DFT results

When Ru on the W site in β-WO3 (Pbcn, orthorhombic) (1/8 substitution) is calculated with GGA-PBEsol (remark: doubtful: the moment doesn't fit the electron count, so bands are partly filled on this k-mesh), the M_tot per cell is 1.333 μ_B and the highest spin magnetic moment among all atomic sites is 0.518 μ_B.

We ran HSE on a neutral Mn vacancy in a sheet of CrMnSe4 (supercell of 36 atoms) and found that its M_tot per cell is 24.94 μ_B and its highest spin magnetic moment among all atomic sites is 3.598 μ_B.